Computed values

1. OH-terminated amorphous SiO2 (4.1 OH nm⁻²), reaction (O)2Sn(NMe2)2* + H2O → (O)2Sn(NMe2)(OH)* + HNMe2 (co-reactant's ligand exchange; following O-H* + Sn(NMe2)4 → O-Sn(NMe2)3* + HNMe2 and then O-H* + O-Sn(NMe2)3* → (O)2Sn(NMe2)2* + HNMe2; the grafted Sn is bonded to two O of the surface), 1.45 nm² supercell: r²SCAN+rVV10 (remark: this method missed its lab check on barriers; one patch of a glass that a learned potential made) E_a (from the adsorbed state) 0.39 eV, relative energy of the TS (separated reactants = 0) -0.41 eV, reverse activation energy relative to the adsorbed products 1.17 eV, overall E_a (max. rise from any state to a later state, incl. desorption) 1.53 eV